{"compound": "tetragonal Hf3Te2(001)/tetragonal AgTaF6(001) interface", "method": "r2SCAN+rVV10", "remark": "this method failed a lab check: work of separation", "work of separation [J/m²]": 0.52}